With r2SCAN+SOC, we obtain for the (001) surface of TaNb2 [I4/mmm] (4.9 Å film) a work function Φ of 3.6 eV.
With PBEsol, we obtain for a hexagonal Ti₄AlSiC₂(11-20) slab [P-6m2] (4.5 Å thick film) a work function Φ of 3.6 eV.
With HSE06, we obtain for the (11-20) surface of Co3Zn [P-6m2] (6.3 Å film) (remark: doubtful: the cells may be in different spin or electronic states, so their differences needn't come from the stated change) a work function Φ of 4.2 eV.
With r2SCAN, we obtain for an orthorhombic La₂Cu₂O₅(010) slab [Pbam] (15.6 Å thick film) a work function Φ of 4.0 eV.
With PBEsol, we obtain for a rhombohedral Sc₄PtCu₂Al(11-20) slab [R-3m] (6.9 Å thick film) a work function Φ of 3.8 eV.
Calculations on a sheet of Zr3TaSe7Te [Cm] (2 layers) with LDA (remark: doubtful) yield a work function Φ of 5.2 eV.
With HSE06, we obtain for a cubic Zr₂C(001) slab [Fd-3m] (7.0 Å thick film) a work function Φ of 3.5 eV.
With r2SCAN+SOC, we obtain for a rhombohedral PtPd₃Bi₈(0001) slab [R-3] (11.7 Å thick film) a work function Φ of 4.0 eV.
With optB88-vdW, we obtain for a L12 ScRh₃(111) slab (9.0 Å thick film) a work function Φ of 4.7 eV.
With PBEsol, we obtain for a monoclinic Fe₃Pt₄Ni₂(001) slab [C2/m] (7.6 Å thick film) a work function Φ of 4.4 eV.
Calculations on the (100) surface of Ta10W [C2/m] (17.5 Å film) with r2SCAN yield a work function Φ of 3.6 eV.
With HSE06, we obtain for an orthorhombic Pd₃Te₂(100) slab [Cmcm] (3.9 Å thick film) a work function Φ of 4.7 eV.
Calculations on a tetragonal Ta₈Nb(110) slab [I4/mmm] (13.9 Å thick film) with r2SCAN yield a work function Φ of 4.8 eV.
With AM05, we obtain for a rhombohedral Mg₂Pd₄AuBi(11-20) slab [R-3m] (6.8 Å thick film) a work function Φ of 4.3 eV.
With mBEEF, we obtain for a monoclinic Zr₂NiCu(010) slab [P2₁/m] (6.2 Å thick film) a work function Φ of 3.8 eV.
With LDA, we obtain for an orthorhombic TaSn₂(010) slab [Fddd] (7.3 Å thick film) a work function Φ of 4.2 eV.
With rMS-RPBEl, we obtain for a thin film exposing the (010) face of Hf₂ZrIn₃ (~13 Å thick ({110} of the parent tetragonal lattice), outermost In replaced by Cd) a work function Φ of 3.8 eV.
Calculations on a tetragonal Ta₅Fe(110) slab [P4/mmm] (4.5 Å thick film) with PBEsol yield a work function Φ of 4.5 eV.
With HSE06, we obtain for an orthorhombic AgSn₂Bi(001) slab [Cmcm] (17.1 Å thick film) a work function Φ of 4.1 eV.
With HSE06, we obtain for the (10-11) surface of Ti2Ta [P6/mmm] (9.1 Å film) (remark: doubtful: a label or description may not fit the structure that was computed) a work function Φ of 4.6 eV.
With r2SCAN+SOC, we obtain for the (100) surface of HfCu4Zn4 [I4/mmm] (8.4 Å film) a work function Φ of 4.5 eV.
Calculations on the (110) surface of MgSc2Zn [Fm-3m] (7.3 Å film) with BEEF-vdW yield a work function Φ of 4.0 eV.
With r2SCAN, we obtain for the (100) surface of NiAg2Zn5 [I4/mmm] (4.0 Å film) a work function Φ of 4.2 eV.
Calculations on a tetragonal ScSbSe(110) slab [P4/nmm] (13.4 Å thick film) with HSE06 (remark: doubtful) yield a work function Φ of 3.8 eV.
With HSE06, we obtain for a tetragonal SrSc₄Zn₅(101) slab [P4/mmm] (10.0 Å thick film) a work function Φ of 3.4 eV.
With HSEsol, we obtain for a thin film exposing the (001) face of NiCu₃ (thickness ≈ 13 Å, indexed as {10-10} in the underlying hexagonal cell, Fe substituted for the outermost Cu) a work function Φ of 4.3 eV.
Calculations on a tetragonal Fe₃B₂(101) slab [P4/mbm] (5.0 Å thick film) with HSE06 (remark: doubtful) yield a work function Φ of 4.2 eV.
Calculations on an orthorhombic CaAuIn(100) slab [Pnma] (14.6 Å thick film) with WC yield a work function Φ of 2.2 eV.
Calculations on a monoclinic Ti₈C₂N(001) slab [C2/m] (9.0 Å thick film) with r2SCAN yield a work function Φ of 4.4 eV.
With HSE03, we obtain for a tetragonal Rh₄Ni₃Ge(100) slab [I4/mmm] (3.8 Å thick film) (remark: doubtful) a work function Φ of 4.8 eV.
With vdW-DF2, we obtain for a tetragonal Ti₃PdNi₂(110) slab [P4/mmm] (7.9 Å thick film) a work function Φ of 3.7 eV.
With HSE06, we obtain for a thin film exposing the (110) face of CeC₂ (approximately 10 Å thick, with La on the outermost Ce sites) a work function Φ of 2.4 eV.